amorphous InGaZnO<sub>4</sub> quenched at 270 K/ps, O atom (bonded to 2 In, 1 Ga and 1 Zn at 1.90 to 2.35 Å), sample 5, generated by quenching, no defect introduced
functional: r²SCAN with semicore states
remark: such values missed their lab check; a learned potential made the glass
C_Q(¹⁷O): 1.98 MHz